wurtzite GaN in P63mc, Mn on Ga's site next to a vacancy of Ga, charge 0, spin 5/2, about Cs symmetry, nucleus: N with 3 Ga at 1.92 to 1.93 Å, 3.86 Å from the atom with the most spin, mean of 2 alike
functional: PBEsol on HSE06 geometries
remark: may be spin-contaminated; not a gapped ground state in this method
isotropic part of the nitrogen-14 hyperfine tensor: 4.79 MHz
nitrogen-14 anisotropic hyperfine parameter (A∥ − a)/2: 5.81 MHz
¹⁴N NQCC: 2.50 MHz
integrated spin magnetization in the atom's Voronoi volume: 0.648 electrons

c-boron nitride, oxygen–silicon defect pair (ON–SiB), charge +1, spin 1/2, about Cs symmetry, nucleus: N with 4 B at 1.51 to 1.57 Å, 1.51 Å from the atom with the most spin, mean of 2 alike
functional: r2SCAN on HSE06 geometries
remark: this charge is never the stable one; in a test radical the isotropic part was over 25% off the all-electron value
isotropic part of the nitrogen-14 hyperfine tensor: 7.39 MHz
nitrogen-14 anisotropic hyperfine parameter (A∥ − a)/2: 1.81 MHz

aluminum nitride, hafnium–hafnium defect pair (HfAl–HfAl), charge +1, spin 1/2, about Cs symmetry, nucleus: N with 3 Al at 1.88 to 1.89 Å and 1 Hf at 2.08 Å, 2.08 Å from the atom with the most spin, mean of 2 alike
functional: PBEsol on HSE06 geometries
isotropic part of the nitrogen-14 hyperfine tensor: 7.68 MHz
nitrogen-14 anisotropic hyperfine parameter (A∥ − a)/2: 1.48 MHz
¹⁴N NQCC: -0.87 MHz
integrated spin magnetization in the atom's Voronoi volume: 0.033 electrons

beta-silicon nitride, silicon–silicon defect pair (SiN–SiN), charge +1, spin 1/2, on the N site with 3 Si at a mean 1.73 Å and the N site with 3 Si at a mean 1.73 Å, about C3 symmetry, nucleus: N with 3 Si at 1.78 Å, 5.29 Å from the atom with the most spin
functional: PBEsol on HSE06 geometries
remark: this charge is never the stable one
isotropic part of the nitrogen-14 hyperfine tensor: 6.40 MHz
nitrogen-14 anisotropic hyperfine parameter (A∥ − a)/2: 3.37 MHz
¹⁴N NQCC: -1.26 MHz
integrated spin magnetization in the atom's Voronoi volume: 0.067 electrons

alpha-aluminum oxide, nitrogen–copper defect pair (N(O)–Cu(i)), charge -1, spin 1/2, about C1 symmetry, nucleus: N with 4 Al at 1.86 to 2.01 Å and 1 Cu at 1.93 Å, part of the defect, 3.79 Å from the atom with the most spin
functional: r2SCAN on HSE06 geometries
remark: this charge is never the stable one; in a test radical the isotropic part was over 25% off the all-electron value
isotropic part of the nitrogen-14 hyperfine tensor: 5.63 MHz
nitrogen-14 anisotropic hyperfine parameter (A∥ − a)/2: 0.71 MHz

monoclinic ZrO2 in P21/c, N on O's site next to Si on Zr's site, charge +2, spin 1/2, on the O site with 3 Zr at a mean 2.09 Å, about C1 symmetry, nucleus: N with 1 O at 1.36 Å, 1 Si at 1.84 Å and 1 Zr at 2.24 Å, part of the defect and with the most spin
functional: r2SCAN on HSE06 geometries
remark: in a test radical the isotropic part was over 25% off the all-electron value
isotropic part of the nitrogen-14 hyperfine tensor: 60.6 MHz
nitrogen-14 anisotropic hyperfine parameter (A∥ − a)/2: 41.2 MHz

cubic yttria, nitrogen–silicon defect pair (NO–SiY), charge +3, spin 1/2, on the Y site with 6 O at a mean 2.28 Å, about C1 symmetry, nucleus: N with 1 O at 1.38 Å, 1 Si at 1.81 Å and 1 Y at 2.48 Å, part of the defect and with the most spin
functional: PBEsol on HSE06 geometries
isotropic part of the nitrogen-14 hyperfine tensor: 21.0 MHz
nitrogen-14 anisotropic hyperfine parameter (A∥ − a)/2: 34.5 MHz
¹⁴N NQCC: -4.99 MHz
integrated spin magnetization in the atom's Voronoi volume: 0.671 electrons

gallium(III) arsenide, gallium–nitrogen defect pair (GaAs–NAs), charge +1, spin 1/2, about C1 symmetry, nucleus: N with 4 Ga at 2.03 to 2.07 Å, part of the defect, 3.99 Å from the atom with the most spin
functional: hybrid DFT (HSE06)
isotropic part of the nitrogen-14 hyperfine tensor: -0.58 MHz
nitrogen-14 anisotropic hyperfine parameter (A∥ − a)/2: 0.30 MHz
¹⁴N NQCC: -0.23 MHz
electric field gradient asymmetry parameter: 0.30
integrated spin magnetization in the atom's Voronoi volume: 0.002 electrons
p-projected spin magnetization within the atom's PAW sphere: 0.001 electrons

MgO in Fm-3m, N on O's site next to a vacancy of Mg, charge -1, spin 1, about C2v symmetry, nucleus: N with 5 Mg at 2.19 to 2.24 Å, part of the defect and with the most spin
functional: PBEsol on HSE06 geometries
isotropic part of the nitrogen-14 hyperfine tensor: 14.2 MHz
nitrogen-14 anisotropic hyperfine parameter (A∥ − a)/2: -17.0 MHz
¹⁴N NQCC: -6.30 MHz
integrated spin magnetization in the atom's Voronoi volume: 1.441 electrons

cubic indium(III) oxide, gallium–nitrogen defect pair (GaIn–NO), charge +2, spin 1/2, on the In site with 6 O at a mean 2.19 Å, about C1 symmetry, nucleus: N with 1 O at 1.36 Å, 1 Ga at 1.92 Å and 1 In at 2.54 Å, part of the defect and with the most spin
functional: PBEsol on HSE06 geometries
isotropic part of the nitrogen-14 hyperfine tensor: 19.9 MHz
nitrogen-14 anisotropic hyperfine parameter (A∥ − a)/2: 31.5 MHz
¹⁴N NQCC: -4.47 MHz
integrated spin magnetization in the atom's Voronoi volume: 0.642 electrons